Fe7NiB4 (space group Amm2) by r²SCAN => magnetic moment 1.35 Bohr magnetons per atom
SrSb2Fe2O7 (space group R32) by r²SCAN => magnetic moment 0.00 Bohr magnetons per atom
Fe1 Na2 O4 (space group Cmcm) by HSE => magnetic moment 0.29 Bohr magnetons per atom
Fe3Co3Ga2C (space group P4mm), at 4.5 GPa by GGA-PBEsol => magnetic moment 0.80 Bohr magnetons per atom
Mn1 Te1 (space group P6_3/mmc) by GGA-PBE => magnetic moment 1.02 Bohr magnetons per atom
Ge1 Pt4 V1 (space group P-6m2), biaxially strained by +2.4% in the (0001) plane, cell otherwise fixed by AM05 => magnetic moment 0.20 Bohr magnetons per atom
Ca2 Ni1 O7 Sn2 (space group P-42_1m) by r²SCAN => magnetic moment 0.00 Bohr magnetons per atom
Fe1 Na4 O3 (space group Cc) by revTPSS => magnetic moment 0.50 Bohr magnetons per atom